First-principles data

formula; space group; method; result
trigonal MgZn4Se5; P3m1, trigonal; the study of doping limits (r2SCAN, against HSE06's band edges); "n-type doping limit below the conduction-band bottom -0.14 eV; p-type doping limit above the valence-band top -0.24 eV"
orthorhombic ZnSiN2; -; the study of doping limits (r2SCAN+rVV10, against HSE06's band edges); "n-type doping limit below the conduction-band bottom 0.73 eV; p-type doping limit above the valence-band top 1.36 eV; higher doping limit 1.36 eV"
pyrite-type GeN2; Pa-3, cubic; the study of doping limits (r2SCAN, against HSE06's band edges); "n-type doping limit below the conduction-band bottom 1.09 eV; p-type doping limit above the valence-band top -0.64 eV; higher doping limit 1.09 eV"
tetragonal TcAlSi; I4mm, tetragonal; the study of doping limits (r2SCAN, against HSE06's band edges); "n-type doping limit below the conduction-band bottom -0.03 eV; p-type doping limit above the valence-band top -0.09 eV; higher doping limit -0.03 eV"
orthorhombic MgB12C2; Imma, orthorhombic; the study of doping limits (r2SCAN+rVV10, against HSE06's band edges); "n-type doping limit below the conduction-band bottom 0.53 eV; p-type doping limit above the valence-band top -0.01 eV"
tetragonal Ag2HgSnS4; I-42m, tetragonal; the study of doping limits (r2SCAN, against HSE06's band edges); "n-type doping limit below the conduction-band bottom -0.121 eV; p-type doping limit above the valence-band top 0.32 eV"
orthorhombic AgZnGaSe3; C222, orthorhombic; the study of doping limits (r2SCAN+rVV10, against HSE06's band edges); "n-type doping limit below the conduction-band bottom 0.44 eV; p-type doping limit above the valence-band top 0.26 eV; lower doping limit 0.26 eV"
antifluorite Mg2Ge; Fm-3m, cubic; the study of doping limits (r2SCAN, against HSE06's band edges); "n-type doping limit below the conduction-band bottom -0.57 eV; p-type doping limit above the valence-band top -0.57 eV"